{"formula": "Hf3RhCo2Al3", "sg": "P-62m", "xc": "PBEsol", "incompressibility [GPa]": 164}
{"formula": "Ag3MnF7", "sg": "Cm", "xc": "PBEsol", "shortest interatomic distance d_min [angstrom]": 1.799}
{"formula": "Mo3VSeTe7", "sg": "P3m1", "case": "neutral vanadium-on-tellurium antisite (site 5 of 7), 36 atoms per supercell, pure elements as reference", "xc": "rev-vdW-DF2", "remark": "doubtful", "energy of formation [eV]": 2.56}
{"formula": "Mg5CuZn4", "sg": "P4/mmm", "case": "neutral Zn-on-Mg antisite (site 3 of 3), 40-atom cell, from the pure elements", "xc": "PBEsol", "energy of formation [eV]": -0.05}
{"formula": "Hf2WTiO8", "sg": "Imm2", "case": "(0 1 0) face, thickness t = 10.1 Å", "xc": "LDA", "remark": "doubtful: it includes the strain energy of another functional's geometry", "specific surface energy [J/m²]": 1.01}
{"formula": "ordered Sn0.75Ge0.25S0.75Se1.25", "sg": "Pm", "case": "substitutional gallium on the tin site (GaSn) (next to 2 S and 4 Se), site fraction 1/6", "xc": "HSE06+D3(BJ)", "theoretical E_LUMO − E_HOMO [eV]": 0.000}
{"formula": "Hf4NiGe4", "sg": "C2/m", "xc": "PET-OMat-S (machine-learned potential)", "polycrystalline shear modulus in the Voigt-Reuss-Hill approximation [GPa]": 69.67, "polycrystalline Young's modulus (Hill) [GPa]": 178.1, "νH": 0.278, "polycrystalline P-wave velocity [km s⁻¹]": 4.489, "vt (polycrystal) [km s⁻¹]": 2.489, "Debye temperature from elastic wave velocities [K]": 318.3}
{"formula": "TaNb4Ga3", "sg": "C2/c", "case": "neutral vacant tantalum site (VTa), 32 atoms per supercell, pure elements as reference", "xc": "r2SCAN+SOC", "remark": "doubtful: it includes the strain energy of another functional's geometry", "energy of formation [eV]": 2.45}
{"formula": "Fe4Pt3Pd2", "sg": "C2/m", "case": "(001) surface, 7.7 Å film", "xc": "r2SCAN", "specific surface energy [J/m²]": 2.03}
{"formula": "ordered Rb0.5K0.5PtO2", "sg": "Amm2", "xc": "HSE06", "theoretical band-gap energy [eV]": 0.00}
{"formula": "CaTlTeI", "sg": "R3m", "xc": "rVV10", "electron effective mass [m₀]": 0.94}
{"formula": "In2Ga2AlN5", "sg": "C2", "xc": "PBEsol", "polycrystalline P-wave velocity [km s⁻¹]": 6.735, "vt (polycrystal) [km s⁻¹]": 3.678, "Debye temperature from elastic wave velocities [K]": 524.0}